Simulation summary

Task: estimate the r²SCAN+U result for the (101) surface of LiNi₂Fe₃O₄(BO₃)₂ in Pbam, orthorhombic (remark: may be polar).
Answer: surface energy γ 1.16 J/m^2

Q: What does HSE06+D3 give for RuPoBr₆ in P1̄, triclinic?
A: The calculated band gap is 0.88 eV.

Task: estimate the DFT-r2SCAN result for BaMg₂In₂N₄ in P4₂/n, tetragonal.
Answer: crystal density 5.65 g cm⁻³, formation energy with respect to competing phases 27 meV atom⁻¹ and cohesive energy per atom 3.85 eV/atom

Task: estimate the DFT-r2SCAN result for Fe4Rh3Pd in Im-3m.
Answer: average volume per atom 13.6 Å³ per atom

Task: estimate the r²SCAN+rVV10 result for RhVS₃ in R3̄, rhombohedral.
Answer: average volume per atom 16.7 Å³ per atom

Task: estimate the GW (G0W0 from r²SCAN) result for Rb₂K₄CdP₂Te in R3̄m, rhombohedral (start: r²SCAN).
Answer: calculated band gap 2.18 eV

Q: What does r²SCAN+U give for Mn₂SiO₆ in C2/m, monoclinic?
A: The calculated band gap is 1.76 eV.

Task: estimate the DFT-r2SCAN result for YIn₄N₅ in R3m, rhombohedral.
Answer: formation energy -0.43 eV/atom

Q: What does r²SCAN+rVV10 give for BiGeSe₄ in P2₁/c, monoclinic?
A: The crystal density is 5.55 g cm⁻³, the formation energy with respect to competing phases is 43 meV atom⁻¹ and the cohesive energy per atom is 3.19 eV/atom.

Q: What does r²SCAN+rVV10 give for the (013) surface of ZnSn₃Sb₂ in Pmma, orthorhombic?
A: The work function Φ is 4.72 eV.

Task: estimate the DFT-HSE06 result for strontium mononitride in C2/m, monoclinic.
Answer: calculated minimum direct band gap 1.12 eV

Q: What does r²SCAN+rVV10 give for Cu₃CdSbS₅ in P2₁, monoclinic?
A: The magnetization M is 0.00 Bohr magnetons per atom.